## trilithium antimonide (Fm-3m, cubic), -2.25% [111] uniaxial strain
r²SCAN results
energy relative to the unstrained structure: 4.020 meV atom⁻¹
σ (uniaxial, tension positive): -2.605 GPa

## germanium carbide (R-3m, rhombohedral), under biaxial strain of -2.4% in the (0001) plane
PBE+D3(BJ) results
energy relative to the unstrained structure: 20.94 meV atom⁻¹
avg. in-plane stress (+ = tension): -11.64 GPa

## rocksalt calcium monosulfide (Fm-3m, cubic), under biaxial strain of +1.6% in the (001) plane
PBE+D3(BJ) results
energy relative to the unstrained structure: 4.866 meV atom⁻¹
avg. in-plane stress (+ = tension): 2.290 GPa

## BeZnSeTe (R3m), +2% uniaxial strain along [0001]
MACE-MPA-0 (machine-learned potential) results
energy relative to the unstrained structure: 3.207 meV atom⁻¹
σ (uniaxial, tension positive): 2.193 GPa

## half-Heusler lithium zinc arsenide (F-43m, cubic), under biaxial strain of -2% in the (001) plane
GGA-PBEsol results
energy relative to the unstrained structure: 5.560 meV atom⁻¹
avg. in-plane stress (+ = tension): -2.622 GPa

## cubic Laves phase ZrMo2, under biaxial strain of +1.2% in the (001) plane
EAM (force field) results
energy relative to the unstrained structure: 5.686 meV atom⁻¹
avg. in-plane stress (+ = tension): 4.156 GPa

## zinc-blende CdTe (F-43m), -0.5% biaxial strain in the (001) plane
PET-MAD-S 1.6+D3(BJ) (machine-learned potential) results
energy relative to the unstrained structure: 0.166 meV atom⁻¹
avg. in-plane stress (+ = tension): -0.139 GPa

## layered hexagonal MgMoN2, under biaxial strain of -2% in the (0001) plane
GGA-PBE results
energy relative to the unstrained structure: 16.61 meV atom⁻¹
avg. in-plane stress (+ = tension): -14.05 GPa

## LiZnP (F-43m), -1.5% uniaxial strain along [001], other dimensions held
r²SCAN+D3(BJ) results
energy relative to the unstrained structure: 1.809 meV atom⁻¹
σ (uniaxial, tension positive): -2.238 GPa

## caesium auride (Pm-3m, cubic), under biaxial strain of -1% in the (001) plane
rSCAN results
energy relative to the unstrained structure: 0.613 meV atom⁻¹
avg. in-plane stress (+ = tension): -0.232 GPa

## gray tin (elemental tin), biaxially strained by +1% in the (001) plane, cell otherwise fixed
GFN1-xTB (tight binding) results
energy relative to the unstrained structure: 2.698 meV atom⁻¹
avg. in-plane stress (+ = tension): 1.204 GPa

## fluorite-type PtSn2 (Fm-3m), -1.5% uniaxial strain along [111]
MACE-MPA-0 (machine-learned potential) results
energy relative to the unstrained structure: 0.771 meV atom⁻¹
σ (uniaxial, tension positive): -0.687 GPa

## carborundum (Cmmm, orthorhombic), shear strain of +4.5% between the [010] and [100] directions
r²SCAN+D3(BJ) results
energy relative to the unstrained structure: 1.316 meV atom⁻¹
stress in shear: 0.696 GPa

## carbon (R-3m, rhombohedral), biaxially strained by -4.5% in the (0001) plane, cell otherwise fixed
DFT-LDA results
energy relative to the unstrained structure: 159.6 meV atom⁻¹
avg. in-plane stress (+ = tension): -70.77 GPa

## PtS (P42/mmc), -2.25% uniaxial strain along [001]
revTPSS results
energy relative to the unstrained structure: 5.205 meV atom⁻¹
σ (uniaxial, tension positive): -3.962 GPa

## CaC2-type lanthanum carbide, under biaxial strain of +2.4% in the (001) plane
PET-OMat-S (machine-learned potential) results
energy relative to the unstrained structure: 10.96 meV atom⁻¹
avg. in-plane stress (+ = tension): 3.975 GPa

## indium monophosphide, under biaxial strain of -0.75% in the (001) plane
Vashishta (force field) results
energy relative to the unstrained structure: 0.856 meV atom⁻¹
avg. in-plane stress (+ = tension): -0.728 GPa

## cubic Na3SbSe4 (I-43m), +1.5% biaxial strain in the (001) plane, other dimensions held
PET-OMat-S (machine-learned potential) results
energy relative to the unstrained structure: 1.519 meV atom⁻¹
avg. in-plane stress (+ = tension): 0.581 GPa

## GaAlP2 (P3m1, trigonal), +2% [0001] uniaxial strain
GFN1-xTB (tight binding) results
energy relative to the unstrained structure: 3.531 meV atom⁻¹
σ (uniaxial, tension positive): 2.556 GPa

## zincblende aluminum monophosphide (F-43m, cubic), +1% [111] uniaxial strain
PET-OMAD-S (machine-learned potential) results
energy relative to the unstrained structure: 0.883 meV atom⁻¹
σ (uniaxial, tension positive): 1.377 GPa

## dimagnesium silicide (Fm-3m, cubic), -1.5% [001] uniaxial strain
LAK results
energy relative to the unstrained structure: 1.936 meV atom⁻¹
σ (uniaxial, tension positive): -1.968 GPa

## antifluorite dilithium telluride, +2.4% strain along [111], no Poisson relaxation
PET-MAD-S 1.6 (machine-learned potential) results
energy relative to the unstrained structure: 2.251 meV atom⁻¹
σ (uniaxial, tension positive): 1.250 GPa

## L12 TiPd3, +1.6% strain along [001], no Poisson relaxation
SevenNet-0 (machine-learned potential) results
energy relative to the unstrained structure: 2.674 meV atom⁻¹
σ (uniaxial, tension positive): 3.472 GPa

## cuprite (red copper oxide), +0.5% [001] uniaxial strain
r²SCAN results
energy relative to the unstrained structure: 0.024 meV atom⁻¹
σ (uniaxial, tension positive): 0.226 GPa

## gallium mononitride, biaxially strained by -3% in the (0001) plane, cell otherwise fixed
GGA-PBEsol results
energy relative to the unstrained structure: 34.91 meV atom⁻¹

## platinum, shear strain of +1.2% between the [110] and [001] directions
MEAM (force field) results
energy relative to the unstrained structure: 0.524 meV atom⁻¹
stress in shear: 0.931 GPa

## alpha-quartz silicon(IV) oxide, biaxially strained by +2.4% in the (0001) plane, cell otherwise fixed
non-SCC DFTB (tight binding) results
energy relative to the unstrained structure: 3.165 meV atom⁻¹
avg. in-plane stress (+ = tension): 1.652 GPa

## rocksalt indium(II) telluride, under biaxial strain of -3% in the (111) plane
r²SCAN results
remark: doubtful
energy relative to the unstrained structure: 11.92 meV atom⁻¹

## AlBN2 (Cm), -1% biaxial strain in the (001) plane
DFT-LDA results
energy relative to the unstrained structure: 3.013 meV atom⁻¹
avg. in-plane stress (+ = tension): -5.620 GPa

## c-boron monophosphide, under biaxial strain of -3% in the (001) plane
PET-OMat-S (machine-learned potential) results
energy relative to the unstrained structure: 25.41 meV atom⁻¹
avg. in-plane stress (+ = tension): -12.07 GPa

## anatase (titanium(IV) oxide), under biaxial strain of +1% in the (001) plane
PET-OMat-S (machine-learned potential) results
energy relative to the unstrained structure: 2.123 meV atom⁻¹
avg. in-plane stress (+ = tension): 2.876 GPa

## InAlN2 (P3m1, trigonal), under biaxial strain of -1.6% in the (0001) plane
AM05 results
energy relative to the unstrained structure: 6.656 meV atom⁻¹
avg. in-plane stress (+ = tension): -5.218 GPa